Calculations on Si$_\text{Hf}$-Sr$_\text{Hf}$ in polar orthorhombic HfO$_2$ (space group Pca2$_1$, No. 29) (charge -2, C1 symmetry, local vibrational mode: the highest of 3) with HSE06 at r²SCAN's lattice (remark: its lab check passed, but had no case like this) yield a mode frequency (harmonic) of 891 cm-1. With B3LYP-D4/C-PCM, we obtain for the second intermediate in the aqueous cleavage of the Mo-O bond of MoO2(OH)-OMoO2OH (a cluster model of MoO3) by HF (6 further explicit waters, etchant at 1 mol/L, a path on which the metal first binds the new group; at this point: with the bond whole and a new group other than water on the metal) a Mo-O bond distance (bond to the leaving group) of 1.950 Å, a Mo–F distance to the incoming group of 1.919 Å and an angle between the newly formed bond and the leaving-group bond of 152 degrees. With r²SCAN+rVV10 on r²SCAN geometries, we obtain for interstitial Pd in amorphous InGaZnO$_4$ (charge q = +2, average of all cells) (remark: not checked against measurements; a learned potential made the glass; a saddle is unconfirmed; a lower path may be missing) a migration barrier over 10 Å from the lowest-energy site of 2.94 eV. With DFT-r2SCAN, we obtain for an additional B atom in a-Ti$_{35}$Si$_{22}$N$_{43}$ (in one cell, at the highest saddle of the easiest endless path, with nearby atoms Si 1.89, Si 2.00, Ti 2.08, Si 2.12 Å away) (remark: a learned potential made the glass; no mode is imaginary here, as the unstable one also moves the host) a lowest of the three B vibrational frequencies with host atoms fixed of 289 cm-1, a B vibrational frequency (host atoms fixed, middle of three modes) of 507 cm-1 and a vibration frequency of the stiffest of the three boron modes in a static host of 806 cm-1. Calculations on the reaction Si-H* + B(OEt)3 → Si-B(OEt)2* + EtOH (ligand exchange on a hydrogen-ended surface) on H-terminated Si(100)-(2×1) with one H per dimer atom (simulation box cross-sectional area: 1.18 nm2) with RPBE//r²SCAN+rVV10 (remark: not checked against measurements) yield an E$_{ads}$ before reaction (negative = bound) of 0.37 eV, a reaction energy from separated reactants to separated products of 1.40 eV, a reaction energy from separated reactants to separated products at the most favorable site found of 1.27 eV, a reaction energy ΔE$_r$ before product desorption, referenced to the separated reactants of 1.84 eV and a desorption energy of the gas-phase product of -0.44 eV. With DFT-r2SCAN, we obtain for Be$_\text{In}$-P$_\text{In}$ in InP (charge +1, Cs symmetry, local vibrational mode: the 7th highest of 14 found about its light atoms, mostly of atoms other than the defect's Be and P, in a phonon gap) (remark: its lab check passed, but had no case like this; further local modes may be missing; the cell may be too small) a mode frequency (harmonic) of 264 cm-1. Calculations on a Si$_\text{Al}$ center in α-Al$_2$O$_3$ (spin state with total moment 1 μB for defect charge 0 and 0 μB for defect charge -1, metastable form of the defect at charge 0) with DFT-r2SCAN (remark: it has rearranged away from the named sites; one charge is never the lowest (negative U); such values missed their lab check) yield an emission linewidth at 0 K for hole capture by the -1 charge state of 0.86 eV. Calculations on the reaction IrCp(CO)2(g) + 29/2 O3(g) → Ir(s) + 7 CO2(g) + 29/2 O2(g) + 5/2 H2O(g) with r²SCAN+rVV10//rev-vdW-DF2 (remark: this method missed its lab check, putting depositions too far uphill) yield a reaction energy (electronic) of -57.54 eV, a Gibbs reaction energy at 200 °C, all gases at 1 bar each of -62.87 eV, a Gibbs reaction energy at 300 °C, all gases at 1 bar each of -64.05 eV and a Gibbs reaction energy at 400 °C, all gases at 1 bar each of -65.20 eV. With DFT-r2SCAN, we obtain for boron at the coincidence-lattice interface between Ru(0001) and the O-terminated (0001) face of α-quartz SiO$_2$ (one solute per 0.82 nm² of interface, lattice-matched at 13:4 surface cells with a 13.9° twist, mismatch strain of -0.9% and -0.9% taken up by SiO$_2$) (remark: this method missed its lab check; an idealized interface, with no sites tried inside the SiO2; may depend strongly on the coverage; the fracture surfaces are metastable; the bare oxygen-rich face may have a lower form) a free-surface minus interface segregation energy per solute atom (Rice-Wang, negative = embrittling), with the solute on the Ru fracture surface of 1.94 eV and a ΔW$_{sep}$ (solute on the Ru fracture surface) of 0.38 J/m2. With r²SCAN+rVV10 on rescaled r²SCAN geometries, we obtain for an I$_\text{i}$ center in RhAl (space group Pm-3m, No. 221) (lowest-energy site, I coordinated by 2 Al and 4 Rh, host Al pushed off lattice sites, I from HI with H$_2$ released) (remark: not checked against measurements; the small cell strains the interstitial, raising its energy) a solution energy without ZPE correction of 12.55 eV and a dissolution energy with r2SCAN zero-point correction of 12.59 eV. With DFT-PBEsol, we obtain for the band of the rock of CH3 bonded to Si (mixed with the antisymmetric Si-C stretch of CH3 bonded to Si; the 2nd highest in wavenumber of 3 such; 2 modes per cell) at the reacting site after the step SiMe3(NMe2) → SiMe3* + NMe2* on clean α-quartz SiO$_2$(0001), its surface capped by siloxane (Si-O-Si) bridges (computational cell 1.4 nm² in area) (remark: such values missed their lab check in r2SCAN+rVV10; the product may have lower forms) a harmonic freq. (intensity-weighted avg.) of 743 cm-1. Calculations on F$_\text{O}$-Ti$_\text{Mg}$ in MgO (charge 0, spin 3/2, about Cs symmetry, nucleus: Ti with 5 O at 2.22 to 2.23 Å and 1 F at 2.28 Å, part of the defect and with the most spin) with PBEsol on HSE06 geometries yield a ∫(ρ↑ − ρ↓) dV over the atom's Voronoi cell of 1.978 electrons. Calculations on an ordered monolayer of the carboxylic acid C13H26O2 (R-COOH → RCOO* + ½ H2, R = dodecyl) on uncoated ZrN(100) substrate (molecular coverage 3.82 nm⁻², 2 per periodic cell) with BEEF-vdW on rev-vdW-DF2 geometries (remark: not checked against measurements) yield a reaction energy per molecule relative to the uncoated surface and gas-phase molecules (negative = favorable) of -3.62 eV and a Φ$_{bare}$ of 2.70 eV. Calculations on an O atom (bonded to 3 Ga; 2.46 Å from the defect) at an O vacancy (charge 0; the missing O was bonded to 1 Ga and 2 Zn; nearest metals Ga at 1.5 Å, Zn at 1.6 Å, Zn at 2.5 Å, Ga at 3.2 Å and Ga at 3.5 Å) in amorphous oxide of Ga and Zn in the atomic ratio 5:1 with HSE06 on r²SCAN geometries (remark: such values missed their lab check; a learned potential made the glass) yield a ¹⁷O QCC (C_Q) of 5.98 MHz. With DFT-r2SCAN, we obtain for a Zn atom (bonded to 3 O and 1 H; to 3 O without the defect; 1.82 Å from the defect) at interstitial H (charge -1; as H on metal; nearest metals Ga at 1.6 Å, Zn at 1.8 Å, Zn at 3.0 Å, Ga at 3.4 Å and Ga at 3.4 Å) in amorphous oxide of Ga and Zn in the atomic ratio 2:1 (remark: such values missed their lab check; a learned potential made the glass; usually not the lowest form at this charge) a ⁶⁷Zn quadrupolar coupling constant C_Q of 27.6 MHz and an electric-field-gradient (EFG) asymmetry η of 0.70. Calculations on an O atom (neighbours Ga at 1.84 Å (which has 4 O), In at 2.02 Å (6 O), In at 2.10 Å (6 O); 2.98 Å from the defect) at an O vacancy (charge 0; the missing O was bonded to 2 Ga and 1 Zn; nearest metals Ga at 1.5 Å, Ga at 1.7 Å, Zn at 2.1 Å, Ga at 3.2 Å and In at 3.5 Å) in amorphous InGaZnO_x (In/Ga/Zn molar ratio 10/1/1) (1 eV smearing, energy calibration from the experimental ZnO peak position) with r²SCAN with half a core hole (remark: not checked against measurements; a learned potential made the glass; it may ionize in a larger cell) yield an oxygen K-edge photoabsorption cross section at peak 1 of 3 of 1.02 Mb, a σ$_{peak}$ (O K-edge, 2nd of 3 peaks) of 0.94 Mb and an O K-edge NEXAFS cross section at the 3rd of 3 maxima of 0.91 Mb.